formula  symmetry  case  functional  frequency of the lowest Γ-point optical mode (negative values denote imaginary frequencies) [1/cm]
NiB  Cmcm  -1.5% uniaxial strain along [010]  MACE-MPA-0 (machine-learned potential)  200.6